| Formula | Case | Method | Remark | log10 of the equilibrium fractional coverage by the intact molecule at 250 °C, ignoring reactions |
|---|---|---|---|---|
| a-SiO$_2$ (4.1 OH/nm²) | HfCl4 adsorbed on a full inhibitor layer of phenylphosphonic acid (bound by PhPO3H2 + OH* → PC6H6O3* + H2O; 3.4 per nm²), supercell area 1.45 nm², p$_{gas}$ = 10 Pa | transition-state theory on ωB97M-V//r²SCAN+rVV10 | not checked against measurements; one patch of a glass that a learned potential made; the slab has a lower form; with estimated vibrations | 0.0 |
| a-HfO$_2$ (6.7 OH/nm²) | trichloro(cyclopentadienyl)hafnium adsorbed on a full inhibitor layer of acetylacetone (enol) (bound by Hacac + OH* → C5H7O2* + H2O; 3.3 per nm²), supercell area 1.19 nm², p$_{gas}$ = 10 Pa | transition-state theory on optB88-vdW//r²SCAN+rVV10 | not checked against measurements; one patch of a glass that a learned potential made; with estimated vibrations | -7.3 |
| bare TiN(100) | dicarbonyl(methylcyclopentadienyl)(nitrosyl)molybdenum adsorbed on a full inhibitor layer of butanethiol (bound by BuSH → C4H9S* + ½ H2; 5.6 per nm²), 1.78 nm² cell, gas at 10 Pa | transition-state theory on r²SCAN+rVV10 | not checked against measurements; the reference layer relaxed to a lower form; with estimated vibrations | -10.7 |
| W (110), bare | HfCl4 adsorbed on a full inhibitor layer of 1,2-ethanedithiol (bound by ethanedithiol → C2H5S2* + ½ H2; 3.4 per nm²), less one molecule per cell,, supercell area 1.48 nm², p$_{gas}$ = 10 Pa | transition-state theory on optB88-vdW//r²SCAN+rVV10 | not checked against measurements; with estimated vibrations | 0.0 |